First-principles data

Q: What does DFT-PBEsol give for NaLi3H4Se4 (space group P2)?
A: The V/N is 19.0 A^3/atom.

Task: estimate the PET-MAD-S 1.6 (machine-learned potential) result for Ti2Ir5Rh (space group I4/mmm, No. 139).
Answer: V/N 14.3 A^3/atom

Task: estimate the DFT-PBEsol result for Y4InGaO (space group Pm, No. 6).
Answer: V/N 24.5 A^3/atom

Task: estimate the DFT-PBEsol result for SrPd2P4 (space group I4/mmm, No. 139).
Answer: V/N 19.0 A^3/atom